First-principles data

With r2SCAN+rVV10, we obtain for the tetragonal barium molybdate (001) surface an adsorption energy of CO on a metal or metalloid ion less that of H2O of 0.48 eV, an adsorption energy of CO on a metal or metalloid ion of -0.32 eV and an adsorption energy of H2O on a metal or metalloid ion of -0.79 eV.